Computed values

When Mg3Zn3S4Se2 (space group P4mm) is calculated with evGW0@r2SCAN, the calculated E$_g$^dir is 2.143 eV.

We ran DFT-PBEsol on ZnAu$_2$GeS$_2$Se$_2$ (space group No. 5) (remark: without LO-TO splitting) and found that its highest-frequency Γ mode without LO–TO splitting is 368 1/cm.

When Ge$_9$Si (space group No. 160) is calculated with PET-OMat-S (machine-learned potential), the frequency of the lowest Γ-point optical mode (negative values denote imaginary frequencies) is 45.62 1/cm.

When Ca2Zn4B4ON (space group Cmmm) is calculated with PET-OMat-S (machine-learned potential), the arithmetic mean of the Voigt and Reuss shear moduli is 58.86 GPa, the VRH Young's modulus is 149.9 GPa, the ν$_{VRH}$ is 0.273, the longitudinal sound velocity v$_l$ (polycrystalline) is 6.401 km s⁻¹, the transverse acoustic velocity v$_T$ in polycrystalline form is 3.575 km s⁻¹ and the elastic-constant Debye temperature T$_D$ is 511.0 K.

When MgO$_2$ (magnesium peroxide) (space group No. 205) (-2% biaxial strain in the (001) plane) is calculated with AM05, the ΔE vs. the undeformed cell is 6.931 meV/atom and the average in-plane stress (tensile positive) is -5.912 GPa.

We ran r2SCAN+D3(BJ) on VSTe (space group No. 166) and found that its mass density is 5.298 g/cm^3, its mean nearest-neighbour distance is 2.480 angstrom, its unit-cell parameter a is 3.461 angstrom, its c lattice constant is 38.18 angstrom and its avg. NN distance at the V site (3 neighbors) is 2.332 angstrom.

When Ga$_3$Al$_2$AsN$_2$P$_2$ (space group No. 8) is calculated with DFT-HSE06, the calculated band gap is 0.27 eV.

When wurtzite CdTe (space group P63mc) (+1% biaxial strain in the (11-20) plane) is calculated with DFT-r2SCAN, the frequency of the lowest Γ-point optical mode (negative values denote imaginary frequencies) is 29.16 1/cm.

We ran DFT-r2SCAN on MgScIrNi (space group No. 216) and found that its cell volume per atom is 15.2 Å³/atom.

We ran SevenNet-0 (machine-learned potential) on LaAuAs (space group No. 156) (remark: doubtful) and found that its elastic stiffness c44 is 17.24 GPa, its ν$_{VRH}$ is 0.399, its longitudinal sound velocity v$_l$ (polycrystalline) is 3.528 km s⁻¹, its transverse acoustic velocity v$_T$ in polycrystalline form is 1.448 km s⁻¹ and its elastic-constant Debye temperature T$_D$ is 168.7 K.

We ran DFT-PBEsol on BaSrAgGe (space group No. 160) and found that its N(E) within ~0.2 eV of E$_F$ is 0.883 states/eV per atom, its average electron speed at the Fermi level is 2.301 10⁵ m/s, its arithmetic mean of the Voigt and Reuss shear moduli is 7.81 GPa, its VRH Young's modulus is 20.43 GPa, its elastic stiffness c11 is 50.41 GPa and its elastic stiffness c12 is 11.40 GPa.

We ran DFT-PBEsol on Cu3Au-type TiPt$_3$ and found that its N(E) within ~0.2 eV of E$_F$ is 0.424 states/eV per atom and its average electron speed at the Fermi level is 2.593 10⁵ m/s.

We ran PET-OMat-S (machine-learned potential) on In$_2$Al$_2$N$_3$Sb (space group No. 6) (-1.5% biaxial strain in the (100) plane) (remark: without LO-TO splitting) and found that its highest-frequency Γ mode without LO–TO splitting is 701 1/cm.

When Sc$_2$Ti$_3$N$_4$ (space group No. 164) is calculated with r2SCAN+rVV10 (remark: doubtful), the N(E) within ~0.2 eV of E$_F$ is 0.385 states/eV per atom.

We ran DFT-r2SCAN on SrPbF$_6$ (strontium hexafluoroplumbate) (space group No. 225) and found that its enthalpy of formation is -2.91 eV per atom.

When AuZn$_2$Al (space group No. 119) is calculated with DFT-r2SCAN, the mass density is 9.635 g/cm^3, the mean nearest-neighbour distance is 2.778 angstrom, the unit-cell parameter a is 3.961 angstrom, the c lattice constant is 7.792 angstrom and the avg. NN distance at the Au site (12 neighbors) is 2.786 angstrom.